crystal  symmetry  theory  electronic DOS at the Fermi energy [per eV per atom]
RuRh2Pt  P4/mmm  r2SCAN  0.94